First-principles data

compound	space group	system	method	remark	result
Ga2Te5	I4/m	+1.2% shear strain between [001] and [110]	PET-MAD-S 1.6 (machine-learned potential)	-	E_strained − E_unstrained 0.244 meV per atom; τ 0.189 GPa
Ba₂MgS₂Br₂	I4/mmm	(100) in-plane biaxial strain of +2%, no out-of-plane cell relaxation	DFT (r2SCAN)	-	E_strained − E_unstrained 6.249 meV per atom; average of the two in-plane principal stresses (tension taken as positive) 1.608 GPa
zirconium monotelluride	P4/nmm	(001)-plane biaxial strain: -2.4%	vdW-DF3-opt1	doubtful	E_strained − E_unstrained 20.56 meV per atom
Pb3O4	Pbam	+4.5% uniaxial strain along [010]	r2SCAN+rVV10	-	E_strained − E_unstrained 9.509 meV per atom; applied uniaxial stress (σ > 0 for tension) 3.898 GPa
InAl₃N₃P	Pm	(001)-plane biaxial strain: -2.25%	DFT (PBEsol)	-	E_strained − E_unstrained 12.49 meV per atom; average of the two in-plane principal stresses (tension taken as positive) -6.462 GPa
Rb₂PdAsP	P2₁/m	(001)-plane biaxial strain: -1.2%	DFT (r2SCAN)	-	E_strained − E_unstrained 0.791 meV per atom; average of the two in-plane principal stresses (tension taken as positive) -0.363 GPa
CuBiS₂ (copper bismuth sulfide)	Pnma	uniaxial [001] strain of -0.8%	DFT (PBEsol)	-	E_strained − E_unstrained 0.246 meV per atom; applied uniaxial stress (σ > 0 for tension) -0.461 GPa
Cd₃SnSe₄ (cadmium tin selenide)	I4̄2m	uniaxial [100] strain of -1%	DFT (r2SCAN)	-	E_strained − E_unstrained 0.151 meV per atom; applied uniaxial stress (σ > 0 for tension) -0.153 GPa
GaAlSSe2	Cc	-4.5% biaxial strain in the (001) plane, other dimensions held	DFT (r2SCAN)	-	E_strained − E_unstrained 32.60 meV per atom; average of the two in-plane principal stresses (tension taken as positive) -5.525 GPa
magnesium tin nitride	I4̄2d	uniaxial [100] strain of +1%	DFT (PBEsol)	-	E_strained − E_unstrained 0.342 meV per atom; applied uniaxial stress (σ > 0 for tension) 0.878 GPa
indium gallium zinc oxide	R3m	(112̄0)-plane biaxial strain: -2%	DFT (PBEsol)	-	E_strained − E_unstrained 7.479 meV per atom; average of the two in-plane principal stresses (tension taken as positive) -4.624 GPa
YScIn₂N₄ (yttrium scandium indium nitride)	P4/mmm	(001) in-plane biaxial strain of +3.6%, no out-of-plane cell relaxation	PET-OMAD-S (machine-learned potential)	-	E_strained − E_unstrained 36.29 meV per atom; average of the two in-plane principal stresses (tension taken as positive) 11.71 GPa